First-principles data

## TS of the protolysis Al(C2H5)3(g) + PH3(g) → Al(C2H5)2(PH2)(g) + C2H6(g), on the singlet surface
ωB97X-D3(BJ) results
Al-C distance (breaking bond): 2.10 Å
Al-C Mayer bond order (breaking bond): 0.67
H-P distance (breaking bond): 1.74 Å
H-P Mayer bond order (breaking bond): 0.47
Al-P distance (forming bond): 2.50 Å
Al-P Mayer bond order (forming bond): 0.53

## AlN, substitutional Cd impurity at the Al site (Cd_Al), charge 0, spin 1/2, about C3v symmetry, nucleus: Al with 4 N at 1.87 to 1.90 Å, 1.9 Å from the atom with the most spin, mean of 3 alike
r²SCAN on HSE06 geometries results
quadrupole coupling eQVzz/h of ²⁷Al: 4.58 MHz
net spin on the atom (in its Voronoi cell): -0.003 electrons